[DD-PBE0 on HSE06 geometries] 3C-CSi, Au_Si, 3C polytype, charge -2, spin 1/2, about Cs symmetry, nucleus: Si with 4 C at 1.82 to 1.90 Å, 1.82 Å from the atom with the most spin (remark: the isotropic part lacks core polarization): isotropic ²⁹Si hyperfine coupling a = 13.1 MHz, axial ²⁹Si hyperfine coupling b (A∥ = a + 2b) = 0.16 MHz